Simulation summary

orthorhombic Ca2ScAlS5 [No. 36] | r2SCAN meta-GGA (remark: without LO-TO splitting) | highest phonon wavenumber at q = 0 (without LO–TO splitting) 534 cm^-1
orthorhombic Ag3PO4 [No. 31] | r2SCAN meta-GGA (remark: without LO-TO splitting) | highest phonon wavenumber at q = 0 (without LO–TO splitting) 997 cm^-1
rhombohedral IrTe6Cl3 [No. 167] | r2SCAN+rVV10 (remark: without LO-TO splitting) | highest phonon wavenumber at q = 0 (without LO–TO splitting) 191 cm^-1
tetragonal SrMgSi2P4 [No. 82] | r2SCAN meta-GGA (remark: without LO-TO splitting) | highest phonon wavenumber at q = 0 (without LO–TO splitting) 507 cm^-1
monoclinic Ba3IrO6 [No. 12] | r2SCAN meta-GGA (remark: has imaginary modes; without LO-TO splitting) | highest phonon wavenumber at q = 0 (without LO–TO splitting) 723 cm^-1
Sr3O(CO4) [I4/mcm] | r2SCAN meta-GGA (remark: has imaginary modes; without LO-TO splitting) | highest phonon wavenumber at q = 0 (without LO–TO splitting) 992 cm^-1
Ge2TeS2 [Cc] | r2SCAN+rVV10 (remark: without LO-TO splitting) | highest phonon wavenumber at q = 0 (without LO–TO splitting) 410 cm^-1
orthorhombic SrTa2O6 [No. 62] | r2SCAN meta-GGA (remark: without LO-TO splitting) | highest phonon wavenumber at q = 0 (without LO–TO splitting) 911 cm^-1